Calculated properties

## 180° DW on (21-30) in wurtzite-type BeO, array of kinks spaced 2.5 cells apart on an IDB*, wall moves as the kinks move, -2% equibiaxial strain in the (0001) plane
r²SCAN+rVV10 results
mean Be bond length inside a domain: 1.624 Å
mean bond distance around Be atoms at the domain wall: 1.617 Å
mean Be bond length at the transition state for domain-wall motion: 1.614 Å